DFT results

According to GGA-PBEsol, Na₂ScAsS₄ in No. 10 (remark: without LO-TO splitting) has a top zone-centre optical mode of 321 cm^-1.